crystal & case & functional & remark & result \\
\hline
SiH$_3$N(CH$_3$)$_2$ adsorbate on a tetragonal MoSi$_2$(112) slab with Si termination and a pre-existing Si adlayer of 16.9 atoms/nm² & supercell area of 1.24 nm² & rev-vdW-DF2 & the surface itself rearranges; the layer has a lower arrangement that the search missed & shortest N–Si bond length between adsorbate and surface 2.00 Å; d_C–N of the adsorbed species 1.49 Å; d_N–Si of the adsorbed species 1.84 Å; longest intra-adsorbate Si-H bond length 1.49 Å \\
SiF$_2$N(CH$_3$)$_2$* on Co/Si-terminated CoSi$_2$(110) & - & rev-vdW-DF2 & - & shortest N–Si bond length between adsorbate and surface 2.04 Å; shortest Si–Co bond length between adsorbate and surface 2.18 Å; shortest Si(adsorbate)–Si(surface) bond length 2.76 Å; d_C–N of the adsorbed species 1.49 Å; d_N–Si of the adsorbed species 1.90 Å; d_Si–F of the adsorbed species 1.62 Å \\